* hydroxylated (-111) surface of monoclinic HfO2 with 2.3 terminal and 2.3 bridging OH groups per nm², Hf atom (in C9H17HfN2; bonded to 2 N and 5 C, and to 2 O of the surface) of the adsorbed product of the step O-H* + HfCp(NMe2)3 → O-Hf(C5H5)(NMe2)2* + HNMe2, θ = 0.76 nm⁻²: HSE06 ΔSCF on r2SCAN+rVV10 geometries (remark: its lab check passed, but had no case like this; the product may have lower forms; less sure for a transition metal in a compound) core-level Hf 4f7/2 binding-energy shift (relative to the substrate's own line) -0.30 eV